Computed values

1. gaseous CuF, name: copper monofluoride: G0W0@ωB97X-D3(BJ)//ωB97X-D3(BJ) (remark: not checked against measurements) binding energy of occupied level 1 (counted from the highest, with levels of like energy grouped) 10.2 eV, binding energy of occupied level 2 (counted from the highest, with levels of like energy grouped) 10.7 eV, binding energy of occupied level 3 (counted from the highest, with levels of like energy grouped) 11.4 eV, binding energy of occupied level 4 (counted from the highest, with levels of like energy grouped) 12.8 eV, binding energy of occupied level 5 (counted from the highest, with levels of like energy grouped) 13.4 eV, binding energy of occupied level 6 (counted from the highest, with levels of like energy grouped) 33.1 eV
2. vapor-phase conversion of Ti(CH3)Cl3 and Zn(C2H5)2 into Ti(C2H5)(CH3)Cl2 and Zn(C2H5)Cl by exchange of ligands: transition-state theory with Eckart tunneling on ωB97M-V//ωB97X-D3(BJ) (remark: not checked against measurements; part of the path wasn't followed, so the barrier may be higher; overstated, as the saddle lies below the reactants) log10 of the reaction probability per collision (100 °C, high-pressure limit) -7.3, log10 of the reaction probability per collision (200 °C, high-pressure limit) -7.2, log10 of the reaction probability per collision (300 °C, high-pressure limit) -7.1, log10 of the reaction probability per collision (400 °C, high-pressure limit) -7.1
3. transition state of the gas-phase protolysis RuCp2 + HBr → RuCpBr + CpH, on the singlet potential energy surface: ωB97X-D3(BJ) magnitude of the imaginary frequency 364 cm-1, total Hirshfeld charge on the first reactant's atoms 0.55 e
4. amorphous indium-zinc oxide (5:1 In:Zn), O atom (bonded to 3 In and 1 Zn; 3.82 Å from the defect) at interstitial H (charge +1; as a hydroxyl; nearest metals Zn at 2.5 Å, In at 2.6 Å, In at 2.7 Å, In at 2.9 Å and In at 3.1 Å): HSE06 on r²SCAN geometries (remark: such values missed their lab check; a learned potential made the glass) quadrupole coupling C_Q of ¹⁷O -2.60 MHz
5. gas-phase dissociative electron attachment e⁻ + BMe2(OPh) → BMe2⁻ + OPh: PBE0-D3(BJ)//ωB97X-D3(BJ) (remark: not checked against measurements) thermochemical threshold energy at 0 K 4.97 eV
6. freestanding (101)-oriented rutile GeO2 (P42/mnm) film 6 cation layers thick, 2×1 in-plane cell, uptake of 2 NH3 per face per 46 Å²: r²SCAN+rVV10 (remark: not checked against measurements) surface stress along the cell's 8.81 Å edge (positive if tensile) 0.84 N/m, surface stress perpendicular to the cell's 8.81 Å edge (positive if tensile) 1.20 N/m, magnitude of the shear surface stress along the cell's 8.81 Å edge 0.01 N/m
7. Ge_i in amorphous Ti47N33O20, largest interstitial voids as initial sites, relaxed, arithmetic mean over sites: r²SCAN (remark: a learned potential made the glass) Bader charge of Ge (at rest) -0.59 e, Bader volume of Ge (at rest) 21.8 Å³, magnetic moment of Ge (at rest) 0 μB, distance from Ge to its nearest atom (at rest) 2.08 Å
8. the aqueous cleavage of the Si-N bond of Si(OSiH3)3-NHSiH3 (a cluster model of silicon oxynitride) by HF2⁻ with NH4⁺, 3 further explicit waters, etchant at 1 mol/L, its parts already together, associative path: LC-ωPBE-D3(BJ)/SMD//B3LYP-D4 (remark: this method missed its lab check) Gibbs energy of the product complex relative to the separated reactants (25 °C) -17.2 kJ/mol
9. single Ge adatom on bare CoSi2(111), ending in a Si-Co-Si trilayer: r²SCAN+rVV10 distance to the nearest Si atom (at its lowest site) 2.62 Å, height above the clean surface's outermost atom (at its lowest site) 1.31 Å, Bader charge (at its lowest site) 0.24 e, magnitude of its Hirshfeld spin moment (at its lowest site) 0.00 μB
10. NiCl2(10-14) with one added NiCl2 unit, reaction Ni(OCH3)* + Cl* → NiCl(OCH3)(g) at the added Ni atom (originally bonded to 4 Cl), 1.44 nm² cell: r²SCAN+rVV10 (remark: not checked against measurements) desorption energy of the etch product 1.89 eV
11. amorphous 2:1:1 indium-gallium-zinc oxide, O atom (bonded to 3 In and 1 Zn; to 2 In and 1 Zn without the defect; 3.20 Å from the defect) at an O vacancy with one H 2.6 Å away (charge -1; as H on metal; the missing O was bonded to 1 In, 1 Ga and 2 Zn; the metals nearest to the vacant site are Ga at 1.6 Å, In at 1.7 Å, Zn at 2.2 Å, Zn at 2.3 Å and Zn at 3.6 Å): r²SCAN (remark: such values missed their lab check; a learned potential made the glass; metals trap two of the electrons, and in HSE06 such forms are almost never as stable as charge +1) quadrupole coupling C_Q of ¹⁷O 4.22 MHz, field-gradient asymmetry η 0.58
12. α-cristobalite SiO2(101) surface with 4.9 single silanol groups per nm², band of the O-H stretch of weakly hydrogen-bonded OH bonded to Si (the higher in wavenumber of 2 such; one mode per cell) at the reacting site before the step O-SiMe3* + AlMe2(OiPr) → O-AlMe(OiPr)* + SiMe4 (earlier: SiMe3(NMe2) binds at O-H and loses NMe2 as HNMe2), in-plane cell area of 1.6 nm²: rev-vdW-DF2 mean length of the stretching bonds 0.976 Å
13. the gas-phase ligand exchange GeH3Cl + BH3 → GeH4 + BH2Cl: PBE0-D3(BJ)//ωB97X-D3(BJ) (remark: not checked against measurements) activation enthalpy at 298 K (from separated reactants, singlet path) 22.3 kJ/mol
14. ordered GeSe0.75S0.25 (space group P-1), Rh_Ge, ordered alloy, Wyckoff position 2i with 1 S and 2 Se neighbors at an average distance of 2.53 Å: r²SCAN+rVV10 with HSE06 band edges (remark: less sure for a partly filled d or f shell; a lower state may be missing; a charge may not be stable) transition level above valence band (-1/-2) 0.98 eV, transition level below conduction band (-1/-2) 0.47 eV
15. amorphous In-Zn oxide (In:Zn = 1:2), Zn atom (bonded to 5 O; to 4 O without the defect; 3.57 Å from the defect) at an O vacancy (charge 0; the missing O was bonded to 1 In and 2 Zn; nearest metals Zn at 1.6 Å, Zn at 1.6 Å, In at 1.9 Å, Zn at 3.3 Å and Zn at 3.4 Å): r²SCAN (remark: not checked against measurements; a learned potential made the glass; with the core hole its sign may differ) initial-state Zn 1s binding-energy shift (relative to its element's mean in the defect-free film) -0.02 eV, initial-state Zn 1s binding-energy shift (relative to the same atom without the defect) -0.01 eV
16. InGaZnO4 quenched into the amorphous state at 3 K ps⁻¹, metal with a share of the trapped electrons at an O vacancy (charge 0): LAK ΔSCF on r²SCAN geometries (remark: not checked against measurements; a learned potential made the glass; some sites may ionize in a larger cell; some sites include a lasting rearrangement of the glass) core-level In 3d binding-energy shift (relative to its element's mean in the defect-free film, mean over 22 sites where that is In) -0.30 eV, core-level In 3d binding-energy shift (relative to its element's mean in the defect-free film, lowest of 22 sites where that is In) -0.82 eV, core-level In 3d binding-energy shift (relative to its element's mean in the defect-free film, highest of 22 sites where that is In) 0.32 eV, scatter (1σ) of the core-level In 3d binding-energy shift (over 22 sites where that is In) 0.31 eV, core-level In 3d binding-energy shift (relative to its element's mean in the defect-free film, mean over the 4 sites where it's bonded to 3 O) -0.18 eV, core-level In 3d binding-energy shift (relative to its element's mean in the defect-free film, mean over the 9 sites where it's bonded to 4 O) -0.29 eV
17. amorphous indium-zinc oxide (2:1 In:Zn), O atom (bonded to 3 In and 1 Zn at 1.99 to 2.21 Å), pristine structure from quench run 6: HSE06 on r²SCAN geometries (remark: such values missed their lab check; a learned potential made the glass) quadrupole coupling C_Q of ¹⁷O -3.22 MHz
18. hydroxylated wurtzite ZnO(10-10), with 3.0 terminal OH, 3.0 bridging OH and 3.0 H2O per nm² of surface, O atom (in ClMoO2; bonded to Mo; one of 2 alike) of reacted MoO2Cl2 (split into ClHMoO3 (with OH from the slab, with no bond to the surface) and Cl (on Zn)), adsorbed at an areal density of 0.75/nm²: r²SCAN ΔSCF on r²SCAN+rVV10 geometries (remark: not checked against measurements; other products may be lower) initial-state part of the O 1s shift (relative to O bonded to Mo in gaseous MoO2Cl2) -1.23 eV
19. aqueous cleavage of the Si-Si bond of Si(OH)-Si at a corner of a ten-atom cage cut from silicon and capped with H, as on a (111) face (a cluster model of silicon) by acid hydrolysis with H3O⁺, 3 extra explicit H2O, [etchant] = 1 M, direct route, no adduct: ωB97M-V/SMD//B3LYP-D4 (remark: this method missed its lab check; probably too high, as the hydronium must stay beside the bond) electronic energy of the reactant complex relative to the separated reactants -37.0 kJ/mol, electronic energy of the transition state relative to the separated reactants (Si-O forms, Si-Si breaks and 3 H transfers) 85.9 kJ/mol, electronic energy of the product complex relative to the separated reactants -88.0 kJ/mol
20. the reaction MoCl5* → MoCl4* + Cl* on Mo(110) precovered with 5.3 CO per nm², 1.12 nm² cell: rev-vdW-DF2 (remark: this method missed its lab check on clean surfaces' barriers; any barrier to entering the layer is left out) energy of the transition state relative to the gas-phase reactant -5.54 eV
21. amorphous Ga-Zn oxide (Ga:Zn = 1:1), O atom (bonded to 2 Ga and 1 Zn at 1.81 to 1.96 Å), defect-free, quenched sample 5: r²SCAN (remark: such values missed their lab check; a learned potential made the glass) quadrupole coupling C_Q of ¹⁷O 4.81 MHz, field-gradient asymmetry η 0.28
22. monoclinic ZrO2 (space group P21/c), C on O's site next to Sc on Zr's site, charge +1, spin 1, on the O site with 3 Zr at a mean 2.09 Å, about C1 symmetry, nucleus: Sc with 6 O at 2.03 to 2.22 Å and 1 C at 2.37 Å, part of the defect, 2.37 Å from the atom with the most spin: HSE (remark: transition-metal guests' couplings missed their lab check) principal ⁴⁵Sc hyperfine value (smallest in size) 3.90 MHz, principal ⁴⁵Sc hyperfine value (middle in size) -11.8 MHz, principal ⁴⁵Sc hyperfine value (largest in size) -14.6 MHz, core-polarization part of the isotropic ⁴⁵Sc hyperfine coupling -5.30 MHz
23. clean a-Al2O3, ligand transfer O* + Hacnac → O-H* + acnac* (acnac = 4-iminopent-2-en-2-olate), which hands acnac to a top Al atom (originally bonded to 3 O), surface area of 1.11 nm² per cell: r²SCAN+rVV10 (remark: not checked against measurements; one patch of a glass that a learned potential made) activation barrier (from the adsorbed state) 0.21 eV, transition-state energy (relative to the separated reactants) -1.94 eV, reverse barrier 0.54 eV, overall barrier (largest rise from any state to a later one) 0.21 eV
24. Si(100)-(2×1), with one H on each dimer atom, band of the C-O stretch of O bonded to C and Ir (mixed with the antisymmetric deformation of CH3 bonded to C; C-C stretch of CH bonded to two C; the lower in wavenumber of 2 such; one mode per cell) at the reacting site after the step Si-H* + Ir(acac)3 → Si-Ir(acac)2* + Hacac, 1.2 nm² cell: rev-vdW-DF2 (remark: not checked against measurements; the product may have lower forms) infrared intensity (per cell, field normal to the surface) 0.0 km/mol